Computed values

According to LDA, an isolated sheet of Hf3Se5Te (+1.6% uniaxial strain along the shortest lattice vector, other dimensions fixed) has an ionization potential of 5.57 eV.
According to PBE, an isolated sheet of ordered W0.5Mo0.5S2 (+1.5% in-plane uniaxial strain perpendicular to the shortest lattice vector, other dimensions fixed) has an ionization potential of 5.84 eV.
At the LDA level, a sheet of Ga4N3Cl3 (-2% uniaxial strain along a shortest lattice vector) (remark: doubtful) shows an ionization potential of 6.73 eV.
According to r2SCAN, an isolated sheet of Hf3ZrSe4Te4 has an ionization potential of 4.88 eV.
According to PBE0@PBE, an isolated sheet of InS has an ionization potential of 7.22 eV.
According to RPBE, an isolated sheet of ScInSe3 (remark: doubtful) has an ionization potential of 4.83 eV.
According to WC, an isolated sheet of TiSn2S4Se2 (remark: doubtful) has an ionization potential of 6.03 eV.
According to LDA, an isolated sheet of ordered ZrS0.5Se1.5 has an ionization potential of 6.03 eV.
At the PBEsol level, an isolated sheet of PbS shows an ionization potential of 4.42 eV.
At the PBEsol level, an isolated sheet of CuSbBr4 shows an ionization potential of 4.81 eV.
At the revPBE+D3(BJ) level, an isolated sheet of Sb2S3 (+0.8% in-plane biaxial strain) shows an ionization potential of 5.72 eV.
At the r2SCAN level, a sheet of GeS shows an ionization potential of 4.71 eV.